Computed values

ordered BaSe₁.₅S₀.₅ (space group P1), point defect V_Ba⁰ (site 2 of 2), calculated in a cell of 36 atoms by DFT-r2SCAN -> mean outward displacement of first-shell atoms from the defect site -0.002 Å, largest atomic shift in the host crystal 0.184 Å
CoPtNi₆ (space group P6̄m2), point defect Pt_Ni⁰ (site 1 of 2), calculated in a cell of 24 atoms by DFT-PBEsol -> mean outward displacement of first-shell atoms from the defect site 0.042 Å, largest atomic shift in the host crystal 0.065 Å
Ta5Nb3C2N2 (space group P3m1), neutral Nb vacancy (site 2 of 3), 48-atom cell by DFT-r2SCAN -> mean outward displacement of first-shell atoms from the defect site 0.026 Å, largest atomic shift in the host crystal 0.070 Å
HfTiGe2O8 (space group Cm), neutral Ti-on-Ge antisite (site 2 of 2), 36-atom cell by DFT-HSE06 -> mean outward displacement of first-shell atoms from the defect site 0.045 Å, largest atomic shift in the host crystal 0.119 Å